Task: estimate the GFN1-xTB (tight binding) result for SiGe7 (P3m1) (-1.5% uniaxial strain along [0001]).
Answer: lowest optical phonon at the zone centre (negative if imaginary) 41.04 cm⁻¹

Task: estimate the DFT (PBEsol) result for anatase-type ZrO₂ (uniaxial [001] strain of +1%, laterally clamped).
Answer: mean distance to the nearest neighbour 2.071 Å, shortest distance from O to its first shell of neighbours 2.071 Å and longest distance from O to its first shell of neighbours 2.157 Å

Task: estimate the DFT (PBE) result for Pb₂ZrSnO₆ (Fm3̄m, no. 225).
Answer: calculated smallest direct gap 2.546 eV

Task: estimate the PBE+D3(BJ) result for CaAsTe₃ (R3̄, no. 148).
Answer: bulk modulus 15 GPa